Simulation summary

[PBEsol] Sn4S6SeTe (R3m), neutral Te-on-S antisite (site 1 of 2), vs. pure elements, 24 atoms/cell: formation energy = 0.74 eV
[MACE-MPA-0 (machine-learned potential)] Ta2RuSi2 (C2/m), neutral missing Ta atom, vs. pure elements, 30 atoms/cell: formation energy = 1.80 eV
[WC] MgB2S4 (I4/m), neutral missing S atom, vs. pure elements, 56 atoms/cell (remark: doubtful: it includes the strain energy of another functional's geometry): formation energy = 3.50 eV
[HSE06] Pb7Se4Te3 (Immm), neutral H at an interstitial site, vs. pure elements, 28 atoms/cell (remark: doubtful: it includes the strain energy of another functional's geometry): formation energy = 1.46 eV